At the PET-OMAD-S (machine-learned potential) level, In3Al2NSb4 (R3m, no. 160) shows an energy of formation of 0.03 eV/atom.

According to r²SCAN, CuSi2 (Fm-3m) has an energy of formation of 0.25 eV/atom.

According to LDA, Ga2InAsS3 (Cm, no. 8) has an energy of formation of -0.60 eV/atom.

At the r²SCAN level, AlB2-type TaB2 shows an energy of formation of -0.68 eV/atom. In the lab, it shows a formation enthalpy of -209.3 kJ/mol (298 K).

At the SCAN+rVV10 level, MoPt3 (I4/mmm) shows an energy of formation of -0.37 eV/atom.

At the PET-MAD-S 1.6 (machine-learned potential) level, Tl2At3 (I4_1/amd, no. 141) shows an energy of formation of -0.73 eV/atom.

At the r²SCAN level, AgLa2Y (P4mm, no. 99) shows an energy of formation of -0.12 eV/atom.

At the HSE06 level, Nb6GaBi (Pm-3, no. 200) shows an energy of formation of -0.16 eV/atom.

According to LDA, Cs2AgIrCl6 (Fm-3m, no. 225) has an energy of formation of -1.32 eV/atom.

At the HSE06 level, LiNi2Si (Fm-3m) shows an energy of formation of -0.50 eV/atom.

According to PBEsol, In5GaAs2Sb4 (C2, no. 5) has an energy of formation of -0.10 eV/atom.

At the PBEsol level, NiPt3Al8 (Pm-3m) shows an energy of formation of -0.76 eV/atom.

According to r2SCAN-L, Sn3TeS3Se2 (Cm, no. 8) (remark: doubtful: it includes the strain energy of another functional's geometry) has an energy of formation of -0.37 eV/atom.

According to r²SCAN, Zn6S5Se (C222) has an energy of formation of -0.97 eV/atom.

According to HSE06, NbMo5Ir2 (P-4m2) (remark: doubtful: it includes the strain energy of another functional's geometry) has an energy of formation of -0.14 eV/atom.

At the PBEsol level, TiRh4Zn2Mg (P4/mmm) shows an energy of formation of -0.61 eV/atom.

At the optB86b-vdW level, PtMn3B2 (Fmm2, no. 42) (remark: doubtful: it includes the strain energy of another functional's geometry) shows an energy of formation of -0.17 eV/atom.

At the HSE06 level, Sc2NiAl (P4/mmm, no. 123) shows an energy of formation of -0.52 eV/atom.

According to rVV10, CdSe (P3_221, no. 154) has an energy of formation of -0.50 eV/atom. When CdSe (α, P63mc) is measured, the formation enthalpy is -147.1 kJ/mol, or -0.7623 eV/atom (298.15 K, third-law evaluation, Knudsen effusion vapour pressure).

At the AM05 level, In4BP5 (R3m, no. 160) (remark: doubtful: it includes the strain energy of another functional's geometry) shows an energy of formation of 0.01 eV/atom.

At the PET-OMat-S (machine-learned potential) level, Ta2AlC MAX phase (P6_3/mmc, no. 194) shows an energy of formation of -0.56 eV/atom.

According to LDA, Al8C2S7O (Cm, no. 8) has an energy of formation of -1.00 eV/atom.

According to r²SCAN, Ca4AsPO (I4mm, no. 107) has an energy of formation of -1.93 eV/atom.

According to PBEsol, Ga4NP2As (Pmm2) has an energy of formation of -0.26 eV/atom.

According to PBEsol, Al3PO7 (R3m, no. 160) has an energy of formation of -2.85 eV/atom.

According to AM05, Mn2FeIn (P4/mmm, no. 123) has an energy of formation of 0.29 eV/atom.

According to TM, Mo3Nb3Pt2 (R32, no. 155) has an energy of formation of -0.27 eV/atom.

At the rVV10 level, SnTi2Se6 (C2/m, no. 12) shows an energy of formation of -0.78 eV/atom.

According to SevenNet-0 (machine-learned potential), CaZn2GaSi (I-4m2, no. 119) has an energy of formation of -0.29 eV/atom.

According to PET-OMat-S (machine-learned potential), TiNiCoAl (F-43m, no. 216) has an energy of formation of -0.60 eV/atom.

According to HSE06, IrCuAl4 (P4/mcc, no. 124) has an energy of formation of -0.41 eV/atom.

At the PET-OMat-S+D3(BJ) (machine-learned potential) level, BeZnTe2 (Pmn2_1, no. 31) shows an energy of formation of -0.34 eV/atom.